Simulation summary

Formula & Symmetry & Functional & Remark & K/μ & Longitudinal wave velocity [km/s] & vt [km/s] & Average sound velocity [km/s] & Debye characteristic temperature [K] & Minimum lattice thermal conductivity κ_min [W/(m K)] \\
\hline
PtScSr & P4/nmm & r²SCAN & metallic, and in good metals electrons carry most of the heat & 3.23 & 2.99 & 1.40 & 1.57 & 156 & 0.36 \\
BiC2Hf4Se & P-6m2 & r²SCAN & metallic, and in good metals electrons carry most of the heat & 1.82 & 4.56 & 2.57 & 2.86 & 331 & 0.82 \\
Fe6Ni5Rh & Cmmm & r²SCAN & metallic, and in good metals electrons carry most of the heat & 2.67 & 5.77 & 2.89 & 3.24 & 427 & 1.3 \\
AlCuIn4Se8 & P-42m & r2SCAN+rVV10 & - & 1.98 & 3.49 & 1.92 & 2.14 & 213 & 0.46 \\
Cu2MoPd3 & P4/mmm & r²SCAN & metallic, and in good metals electrons carry most of the heat & 2.57 & 5.23 & 2.65 & 2.97 & 368 & 1.0 \\
PS3Zr3 & I4_132 & r²SCAN & - & 1.42 & 5.94 & 3.57 & 3.95 & 432 & 0.98 \\
S4Sn3 & R-3m & r2SCAN+rVV10 & metallic, and in good metals electrons carry most of the heat & 2.33 & 3.66 & 1.91 & 2.14 & 222 & 0.51 \\
Li2Se3Sn & Cc & r2SCAN+rVV10 & - & 2.42 & 3.39 & 1.75 & 1.96 & 199 & 0.45 \\
Ba4CaMn2MoO12 & R3m & r2SCAN+U & - & 3.58 & 4.93 & 2.22 & 2.51 & 307 & 0.88 \\
Nb3O24Sc11 & P1 & r²SCAN & - & 2.24 & 8.08 & 4.27 & 4.78 & 632 & 1.8 \\
C2UV & Pnma & r²SCAN & metallic, and in good metals electrons carry most of the heat & 1.77 & 6.30 & 3.58 & 3.98 & 519 & 1.4 \\
Hf3N8NbZr3 & R-3m & r²SCAN & metallic, and in good metals electrons carry most of the heat & 1.46 & 7.16 & 4.28 & 4.74 & 612 & 1.6 \\